Simulation summary

Compound	Symmetry	System	Theory	Result
BaMgPt2In	#119	-	r2SCAN+SOC	mean density of states in a window of roughly ±0.4 eV centred on E_F 0.459 states/eV per atom
Sc2NiAs	#38	(010) slab, 3.7-Å-thick slab	DFT-LDA	mean density of states in a window of roughly ±0.2 eV centred on E_F 1.179 states/eV per atom
half-Heusler ZrNiBi	-	-	r2SCAN+rVV10	volume 20.0 A^3/atom
InGaAl3Sb5	#8	-	PET-OMat-S+D3(BJ) (machine-learned potential)	volume 30.1 A^3/atom